First-principles data

## amorphous InGaO_x (In/Ga = 1/5), O atom (bonded to 1 In and 2 Ga at 1.86 to 2.12 Å), defect-free, quenched sample 7
HSE06 on r2SCAN geometries results
remark: such values missed their lab check; a learned potential made the glass
¹⁷O C_Q: 4.70 MHz

## amorphous InGaO_x (In/Ga = 2/1), O atom (bonded to 1 In and 2 Ga; 2.56 Å from the defect) at interstitial H (charge -1; as H on metal; nearest metals Ga at 1.6 Å, In at 2.1 Å, Ga at 3.0 Å, Ga at 3.1 Å and Ga at 3.4 Å)
HSE06 on r2SCAN geometries results
remark: such values missed their lab check; a learned potential made the glass; usually not the lowest form at this charge
¹⁷O C_Q: 4.80 MHz

## amorphous InZnO_x (In/Zn = 5/1), O atom (bonded to 3 In and 1 Zn; 2.80 Å from the defect) at an O vacancy holding two H (charge 0; as two H on metals; the missing O was bonded to 3 In; nearest metals In at 2.0 Å, In at 2.3 Å, In at 2.5 Å, Zn at 2.9 Å and In at 3.4 Å)
HSE06 on r2SCAN geometries results
remark: such values missed their lab check; a learned potential made the glass
¹⁷O C_Q: 2.97 MHz

## amorphous In-Ga oxide (In:Ga = 1:2), O atom (bonded to 3 Ga; 2.44 Å from the defect) at an O vacancy with one H 4.3 Å away (charge +1; as H on metal; the missing O was bonded to 1 In and 2 Ga; the metals nearest to the vacant site are Ga at 1.9 Å, In at 2.0 Å, Ga at 2.3 Å, In at 2.9 Å and Ga at 3.5 Å)
DFT-r2SCAN results
remark: such values missed their lab check; a learned potential made the glass
¹⁷O C_Q: 3.61 MHz
ηQ: 0.67

## amorphous multicomponent oxide with In, Ga and Zn cations in a mole ratio of 1:4:1, O atom (bonded to 2 In, 1 Ga and 1 Zn; 3.59 Å from the defect) at interstitial H (charge -1; as H on metal; nearest metals Ga at 1.6 Å, Zn at 2.4 Å, Ga at 2.8 Å, Zn at 2.9 Å and Ga at 3.0 Å)
HSE06 on r2SCAN geometries results
remark: such values missed their lab check; a learned potential made the glass; usually not the lowest form at this charge
¹⁷O C_Q: 2.16 MHz

## amorphous InGaO_x (In/Ga = 1/1), O atom (bonded to 1 In and 3 Ga; 2.56 Å from the defect) at an O vacancy holding one H (charge -1; as H on metal; the missing O was bonded to 1 In and 2 Ga; nearest metals Ga at 1.6 Å, Ga at 1.6 Å, In at 2.3 Å, In at 3.4 Å and Ga at 3.6 Å)
HSE06 on r2SCAN geometries results
remark: such values missed their lab check; a learned potential made the glass; metals trap two of the electrons, and in HSE06 such forms are almost never as stable as charge +1; the sign means little, as η is near 1
¹⁷O C_Q: 3.19 MHz

## amorphous InZnO_x (In/Zn = 1/2), O atom (bonded to 4 Zn; 2.65 Å from the defect) at an O vacancy (charge +2; the missing O was bonded to 2 In and 2 Zn; nearest metals In at 2.4 Å, In at 2.4 Å, Zn at 2.5 Å, Zn at 2.5 Å and Zn at 2.8 Å)
LAK on r2SCAN geometries results
remark: such values missed their lab check; a learned potential made the glass; includes a lasting rearrangement of the glass
¹⁷O C_Q: -1.39 MHz

## amorphous In-Zn oxide (In:Zn = 2:1), O atom (bonded to 3 In and 1 Zn at 2.02 to 2.43 Å), defect-free, quenched sample 4
HSE06 on r2SCAN geometries results
remark: such values missed their lab check; a learned potential made the glass
¹⁷O C_Q: 1.97 MHz

## amorphous multicomponent oxide with In, Ga and Zn cations in a mole ratio of 3:2:1, O atom (bonded to 2 In and 2 Zn; 3.49 Å from the defect) at an O vacancy (charge 0; the missing O was bonded to 1 In, 1 Ga and 1 Zn; nearest metals Zn at 1.5 Å, Ga at 1.7 Å, In at 2.5 Å, In at 3.1 Å and Ga at 3.4 Å)
HSE06 on r2SCAN geometries results
remark: such values missed their lab check; a learned potential made the glass
¹⁷O C_Q: 2.58 MHz

## amorphous GaZnO_x (Ga/Zn = 1/2), O atom (bonded to 2 Ga and 2 Zn; to 2 Ga and 1 Zn without the defect; 3.23 Å from the defect) at an O vacancy holding one H (charge -1; as H on metal; the missing O was bonded to 1 Ga and 3 Zn; nearest metals Ga at 1.8 Å, Zn at 2.1 Å, Zn at 2.2 Å, Zn at 2.8 Å and Zn at 3.2 Å)
LAK on r2SCAN geometries results
remark: such values missed their lab check; a learned potential made the glass; metals trap two of the electrons, and in HSE06 such forms are almost never as stable as charge +1; the sign means little, as η is near 1
¹⁷O C_Q: 2.28 MHz

## amorphous GaZnO_x (Ga/Zn = 5/1), O atom (bonded to 2 Ga and 1 Zn; 3.36 Å from the defect) at interstitial H (charge -1; as a hydroxyl; nearest metals Ga at 2.5 Å, Zn at 2.5 Å, Ga at 2.6 Å, Ga at 2.7 Å and Ga at 2.9 Å)
LAK on r2SCAN geometries results
remark: such values missed their lab check; a learned potential made the glass; metals trap two of the electrons
¹⁷O C_Q: 4.34 MHz

## amorphous InGaO_x (In/Ga = 3/1), O atom (bonded to 3 In at 2.11 to 2.14 Å), defect-free, quenched sample 5
HSE06 on r2SCAN geometries results
remark: such values missed their lab check; a learned potential made the glass
¹⁷O C_Q: 4.46 MHz